First-principles data

| Formula | Case | Theory | Remark | QCC C_Q for Zn-67 [MHz] | Asymmetry η_Q of the quadrupole coupling tensor |
|---|---|---|---|---|---|
| amorphous form of InGaZnO4 | Zn atom (bonded to 4 O; to 5 O without the defect; 2.92 Å from the defect) at interstitial H (charge +1; as a hydroxyl; nearest metals Zn at 2.4 Å, Zn at 2.5 Å, Zn at 2.6 Å, In at 2.7 Å and Zn at 2.9 Å) | DFT (r2SCAN) | such values missed their lab check; a learned potential made the glass; includes a lasting rearrangement of the glass | 21.9 | 0.82 |